Simulation summary

Within rev-vdW-DF2, the reaction Al(CH2CHCH2)(N(CH3)2)2* → Al(CH2CHCH2)(N(CH3)2)* + N(CH3)2* on Al/Rh-terminated RhAl(110) (remark: this method missed its lab check) is found to have an activation energy (Ea) relative to the adsorbed reactant state of 0.90 eV and an ETS − E(gas-phase reactant) of -2.31 eV.

Within RPBE//r²SCAN+rVV10, HCl/SiO2(0001) (α-quartz, 7.0 molecules nm⁻² adsorbed on the clean siloxane-bridged surface) (1.44 nm² cell) (remark: a rebuilt layer, which a real surface needn't reach) is found to have a vacuum level shift relative to the unmodified surface, referenced to the electrostatic potential deep in the slab of -0.46 eV.

Within LAK on r²SCAN geometries, a Ga atom (bonded to 4 O at 1.81 to 1.85 Å) in Ga-Zn-O in the amorphous phase (Ga:Zn at. ratio 5:1) (defect-free, quenched sample 1) (remark: such values missed their lab check; a learned potential made the glass) is found to have a ⁷¹Ga NMR quadrupolar coupling parameter C_Q of -9.8 MHz.

Within rev-vdW-DF2, the band of the bend of OH bonded to two Al (one mode per cell) at the reacting site after the step O-MoF5* + H2O → O-MoF4(OH)* + HF (earlier: MoF6 binds at O-H and loses F as HF) on hydroxylated α-Al2O3(0001) (15.3 bridging OH/nm²) (1.4 nm² cell) (remark: such values missed their lab check in r2SCAN+rVV10; the product may have lower forms; less sure, as it couples to atoms that were held) is found to have a harmonic frequency of 928 1/cm.

Within rev-vdW-DF2, TiCl3 adsorbed on Si-terminated C54-TiSi2(111) precovered with 13.2 Si per nm² (1.36 nm² cell) (remark: this method missed its lab check on clean surfaces; the search may have missed a lower arrangement of the layer) is found to have an adsorption energy, with more negative values meaning stronger binding of -2.17 eV and a change in adsorption energy relative to the clean surface (positive = weaker binding) of -0.22 eV.

the elementary step CH3NC(CH3)NCH2* → CH3NC(CH3)NCH* + H* on the Ru/Si-terminated (110) surface of RuSi in the CsCl structure type was studied in optB88-vdW//rev-vdW-DF2 (remark: the same calculation in rev-vdW-DF2 missed its lab check), where its activation energy (Ea) relative to the adsorbed reactant state equals 0.94 eV and its ETS − E(gas-phase reactant) equals -1.51 eV.

The initial uptake of HfCl4 with no inhibitor on Si(100)-(2×1), with one OH and one H on each dimer, and every OH on the same side of the row versus amorphous SiO2 with 4.1 OH per nm² (precursor at 10 Pa) was studied in transition-state theory on rev-vdW-DF2//r²SCAN+rVV10 (no better than guessing on published processes) (remark: this method missed its lab check on sticking probabilities; first steps on ideal surfaces, not a film's selectivity; one patch of a glass that a learned potential made; the slab has a lower form; this approach missed its lab check on selectivity), where its log10 of the uptake rate on hydroxylated Si over that on SiO2 (150 °C) equals -0.2, its log10 of the uptake rate on hydroxylated Si over that on SiO2 (250 °C) equals -0.4 and its log10 of the uptake rate on hydroxylated Si over that on SiO2 (350 °C) equals -0.5.

The reaction O-H* + Hf(NMe2)4 → O-Hf(NMe2)3* + HNMe2 (Hf(NMe2)4 = tetrakis(dimethylamido)hafnium) at a full inhibitor layer of bis(dimethylamino)dimethylsilane (bound by SiMe2(NMe2)2 + H* → SiC4H12N* + C2H7N; 2.0 per nm²), less one molecule per cell, on amorphous TiO2 with 4.1 OH per nm² (1.46 nm² cell) was studied in r²SCAN+rVV10 (remark: not checked against measurements; an unconfirmed saddle; one patch of a glass that a learned potential made), where its apparent activation energy relative to the separated reactants equals -1.18 eV, its ΔE‡ (from the adsorbed state) equals 0.85 eV and its shift of the transition-state energy by the inhibitor, inhibited less uninhibited surface, each at its best site equals 1.01 eV.

Within RPBE//PBE0-D3(BJ), the gas-phase reaction Ni(EtCp)2 → NiH(EtCp) + cyclo[C(CHCH3)CHCHCHCH] (remark: not checked against measurements) is found to have a heat of reaction, ΔH, at 298 K of 189.6 kJ/mol.

V_O defect in the interface region of a-HfO2 on a-InGaZnO4 (5.2 Å into the amorphous InGaZnO4 from interface 2, at a site bonded to 1 Ga + 2 In) was studied in HSE (remark: one site in one model; one charge is only metastable; the glass itself may hold the carrier; includes a wider rearrangement of the stack; not converged with the cell's size; a lower structure may be missing; this method missed its lab check), where its thermodynamic charge-state transition energy (+2/0) measured from the valence band top of amorphous HfO2 equals 2.18 eV and its trap level (+2/0) below EC of a-HfO2 equals 3.38 eV.

Within LAK with a full core hole on r²SCAN geometries, an O atom (neighbours Zn at 1.84 Å (which has 3 O), In at 2.09 Å (6 O), In at 2.11 Å (6 O); 3.0 Å from the defect) at an O vacancy (charge 0; the missing O was bonded to 1 In, 1 Ga and 2 Zn; nearest metals Ga at 1.7 Å, In at 1.8 Å, Zn at 2.5 Å, Zn at 2.6 Å and Ga at 3.4 Å) in a-InGaZnO4 (cooling rate 270 K/ps) (remark: such values missed their lab check; a learned potential made the glass) is found to have an O K-edge absorption onset shift relative to the same atom without the defect of -0.14 eV and an O K-edge XANES centroid shift (same atom, with defect minus without) of -0.07 eV.

Within BEEF-vdW + harmonic transition-state theory on rescaled rev-vdW-DF2 geometries and vibrations, outward migration of boron at the Si-terminated (112) face of tetragonal MoSi2 (1.2 B atoms/nm², from its most stable site 2.15 to 4.3 Å deep to that up to 2.15 Å deep) (remark: not checked against measurements; a lower route may have been missed) is found to have a log₁₀ rate constant (s⁻¹) at 200 °C of -1.1, a log₁₀ rate constant (s⁻¹) at 300 °C of 1.4 and a log₁₀ rate constant (s⁻¹) at 400 °C of 3.1.

HfO2 in the polar orthorhombic Pca2_1 structure with Y replacing 12.5% and Ge replacing 6.25% of the cations, charge-balanced by vacancies on 3.12% of the O sites (stress-free, one quasi-random Hf26Y4Ge2O62 cell, uniform polarization reversal with the polar and spacer layers swapping roles) was studied in HSE06 on r²SCAN+rVV10 geometries, where its calculated E_gap (at the transition state) equals 5.40 eV.

O-site C in monoclinic HfO2 (P2_1/c) (charge -2, on the O site with 4 Hf at 2.14 to 2.25 Å) was studied in r²SCAN, where its Bader charge of one O atom 3.3 Å from the defect center equals -1.30 e, its Bader charge of one O atom 3.5 Å from the defect center equals -1.30 e, its Bader charge of one O atom 3.6 Å from the defect center equals -1.30 e, its Bader charge of one O atom 4.1 Å from the defect center equals -1.30 e and its Bader charge of one O atom 4.3 Å from the defect center equals -1.30 e.

Within LAK + Landauer transport, C substituting for Si at the Σ3 (112)[1-10] symmetric tilt grain boundary in fluorite CoSi2 (0.96 solute atoms per nm²) (remark: the same calculation in r2SCAN missed its lab check on pure metals' clean boundaries; may not be converged) is found to have a segregation-induced change in GB specific resistance of 0.13 fΩ m², a resistance-area product of 1.94 fΩ m², an average reflection probability R of 61.0 % and a Landauer G/A of 0.3146 ×10¹⁵ S/m².

the reaction Rh(acac)(cod)* → Rh(CH3C(O)CHC(CH2)O)(cod)* + H* on Rh(111) precovered with 5.7 NH per nm² (1.57 nm² cell, acac: acetylacetonate, cod: 1,5-cyclooctadiene) was studied in r²SCAN+rVV10//rev-vdW-DF2 (remark: the same calculation in rev-vdW-DF2 missed its lab check on clean surfaces' barriers; the slab's lower magnetic state isn't used), where its activation energy (Ea) relative to the adsorbed reactant state equals 0.87 eV.

Within CCSD(T)//ωB97X-D3(BJ), the gas-phase reaction e + WHCl4 → WHCl3 + Cl⁺ + 2e (remark: not checked against measurements) is found to have a thermochemical reaction threshold ΔE(0 K) of 15.75 eV.

a free-standing (11-20) film of 10 cation layers cut from wurtzite (P63mc) GaN (with 3 H2O taken up on each face per 29 Å² cell) was studied in PBEsol on r²SCAN+rVV10 geometries (remark: not checked against measurements), where its energy relative to bulk wurtzite (P63mc) and isolated H2O at 0 K equals -194.1 meV per cation.

Within r²SCAN ΔSCF, an O atom (neighbours Zn at 1.88 Å (which has 4 O), Zn at 2.14 Å (4 O), In at 2.16 Å (6 O), In at 2.23 Å (5 O); 2.4 Å from the defect) at interstitial H (charge -1; as H on metal; nearest metals Zn at 1.8 Å, In at 1.9 Å, In at 2.8 Å, Zn at 3.1 Å and Ga at 3.3 Å) in amorphous In-Ga-Zn-O (In:Ga:Zn = 3:1:2) (remark: not checked against measurements; a learned potential made the glass; usually not the lowest form at this charge; without the cell's charged background, about 0.2 eV higher per unit of positive charge) is found to have a core-electron binding energy shift ΔCEBE of O 1s from the O mean in the defect-free film of -0.24 eV.

Within r²SCAN+rVV10, the clean Al(110) surface after uptake of 17.8 S atoms/nm² (0.90 nm² cell) (remark: a rebuilt layer, which a real surface needn't reach; from a provisional projection) is found to have a bond-averaged S–Al ICOHP for added S with 3-fold Al coordination and at least one bonded Al more than 0.6 Å above it of -4.68 eV and an average S-Al bond order (ICOBI) for added S bonded to 3 Al (at least one of them more than 0.6 Å above the S) of 0.64.

An O atom (neighbours Ga at 1.78 Å (which has 3 O), Zn at 1.96 Å (4 O), Zn at 2.02 Å (4 O); 3.41 Å from the defect) at an O vacancy (charge +2; the missing O was bonded to 1 In, 1 Ga and 2 Zn; nearest metals Zn at 2.4 Å, In at 2.5 Å, Zn at 2.7 Å, Zn at 2.9 Å and Ga at 3.0 Å) in amorphous In-Ga-Zn-O (In:Ga:Zn = 1:1:2) was studied in LAK with a full core hole on r²SCAN geometries (remark: such values missed their lab check; a learned potential made the glass; includes a lasting rearrangement of the glass), where its O K-edge absorption onset shift relative to the same atom without the defect equals -1.12 eV and its O K-edge XANES centroid shift (same atom, with defect minus without) equals -0.13 eV.

the gas-phase reaction Zr(NEtMe)4 + NH3 → Zr(NH2)(NEtMe)3 + HNEtMe was studied in transition-state theory on ωB97M(2)//PBE0-D3(BJ) (remark: not checked against measurements; the barrier from the reactants' complex may be much higher), where its log10 of the effective first-order rate constant in s⁻¹ for 100 Pa of coreactant at 200 °C equals -0.4, its log10 of the effective first-order rate constant in s⁻¹ for 100 Pa of coreactant at 300 °C equals 0.0 and its log10 of the effective first-order rate constant in s⁻¹ for 100 Pa of coreactant at 400 °C equals 0.3.

HCl_ads → Cl_ads + H_ads on NiSi2(111), Si-terminated was studied in harmonic transition-state theory on r²SCAN+rVV10//rev-vdW-DF2 (remark: the same calculation in rev-vdW-DF2 missed its lab check on barriers), where its log10 of the forward rate coefficient in s⁻¹ at 200 °C equals 9.7, its log10 of the forward rate coefficient in s⁻¹ at 300 °C equals 10.0, its log10 of the forward rate coefficient in s⁻¹ at 400 °C equals 10.3, its common logarithm of the rate constant of the back reaction in s⁻¹ per site, at 300 °C and unit coverages equals -2.6 and its log10 of the reactive sticking probability at 300 °C equals -2.2.

S-adsorbed fcc Cu(100), 1 S atom per simulation cell (102 Å² surface cell) was studied in PBEsol + Boltzmann transport (remark: the same calculation in r2SCAN missed its lab check), where its diffuse scattering fraction 1 - p (0 for specular scattering) equals 0.390, its resistivity size-effect coefficient per surface, Δρ × t, thick-film limit equals 4.47 μΩ cm nm, its per-defect diffuse scattering cross section equals 39.2 Å² and its defect contribution to resistivity times film thickness, relative to the clean surface and normalized to 1 defect/nm² equals 4.50 μΩ cm nm.

the gas-phase reaction e + CH3CHF2 → CH3CF2 + H⁺ + 2e (parent molecule: 1,1-difluoroethane) was studied in CCSD(T)//ωB97X-D3(BJ), where its thermochemical reaction threshold ΔE(0 K) equals 17.90 eV.

HfAl (Cmcm) (stoichiometric crystal) was studied in RPBE + transition-state theory with r²SCAN vibrations (remark: the same calculation in r2SCAN missed its lab check on diffusion in compounds; a lower path may exist), where its Ea(Df.u., ∥ b, 300 °C) for net transport of whole formula units, non-tracer equals 4.65 eV, its log10 Db of whole formula units (Db in cm²/s, net transport along b, not tracer) at 100 °C equals -62.4, its log10 Db of whole formula units (Db in cm²/s, net transport along b, not tracer) at 300 °C equals -40.5 and its log10 Db of whole formula units (Db in cm²/s, net transport along b, not tracer) at 400 °C equals -34.5.

Within scalar-relativistic CCSD(T), the Ca + V system (two neutral atoms in free space) (lowest electronic state found, relative to the separate atoms) (remark: not checked against measurements) is found to have an interaction energy at a separation of 1.4 Å of 14.69 eV, an interaction energy at a separation of 1.5 Å of 9.832 eV and an interaction energy at a separation of 2.4 Å of 0.408 eV.

Within GGA-PBEsol, cubic PtAl2 (Fm-3m) (fluorite-type structure, in tension along [111], other stresses relaxed) is found to have a true tensile stress at 1% strain of 1.27 GPa, a true tensile stress at 2.5% strain of 2.99 GPa, a true tensile stress at 5% strain of 5.80 GPa, a true tensile stress at 7.5% strain of 8.31 GPa, a true tensile stress at 10% strain of 10.3 GPa and a true tensile stress at 12.5% strain of 11.8 GPa.

cubic LiRhIn2 (Fm-3m) (r2SCAN structure) was studied in r²SCAN + spin-orbit coupling + Boltzmann transport with a constant mean free path (remark: the same calculation in r2SCAN missed its lab check), where its low-field ordinary Hall constant at 295 K (positive if hole-like) equals 0.793 ×10⁻¹⁰ m³/C.

Within HSE, HfO2 in the polar orthorhombic Pca2_1 structure with Al replacing 6.25% and Ce replacing 3.12% of the cations, charge-balanced by vacancies on 1.56% of the O sites (stress-free, one quasi-random Hf29Al2CeO63 cell, single domain, axis 1 the long one and 3 along the polarization as counted from fluorite) (remark: not checked against measurements) is found to have a piezoelectric charge coefficient (d33) of -2.1 pm/V, a piezoelectric charge coefficient (d31) of -4.1 pm/V, a piezoelectric charge coefficient (d32) of -1.4 pm/V, a piezoelectric charge coefficient (d15) of -3.7 pm/V, a piezoelectric charge coefficient (d24) of 7.2 pm/V and a d33,f with in-plane substrate clamping, along c of -3.56 pm/V.

Within r²SCAN + Boltzmann transport with a constant mean free path, tetragonal Y5Al3C4 (P4/mbm) (r2SCAN structure) (remark: this method missed its lab check) is found to have a Hall carrier concentration nH at 295 K (from the magnitude of the mean RH) of 0.835 ×10²² cm⁻³ and a Hall mobility at 295 K divided by the mean free path in nm of 2.34 cm²/(V s).

A surface O atom (bonded to 3 Zn, and to Ga of the adsorbate; level with the adsorbate-free surface's top heavy atom) beside the adsorbed product of the step O-H* + GaMe3 → O-GaMe2* + CH4 on hydroxylated wurtzite ZnO(0001) (5.6 bridging OH/nm²) (coverage 0.92 per nm²) was studied in r²SCAN ΔSCF on r²SCAN+rVV10 geometries (remark: its lab check passed, but had no case like this; the slab has an unscreened polarization field; the product may have lower forms), where its core-hole screening contribution to the O 1s BE shift relative to the substrate signal equals 0.03 eV.